With DFT-r2SCAN, we obtain for MgCdSTe (space group Pmm2, orthorhombic) (-4.5% biaxial strain parallel to (001)) a strain energy of 18.67 meV atom⁻¹ and a half-trace of the in-plane stress tensor (compression negative) of -2.358 GPa.
Calculations on NaGaO2 (space group R-3m) (+1% biaxial strain in the (0001) plane) with DFT-r2SCAN yield a lattice strain Δd/d_0 of the (0001) planes of -0.464 %.
Calculations on Li6OTe2 (space group Fm-3m, cubic) with LAK (remark: doubtful: the cell isn't fully relaxed) yield an atomic volume of 17.8 Å3/atom.
Calculations on SrPdZn4 (space group P-6m2, hexagonal) with DFT-r2SCAN yield a density of electronic states g(E) within roughly 0.2 eV on either side of the Fermi level of 0.508 states/eV per atom.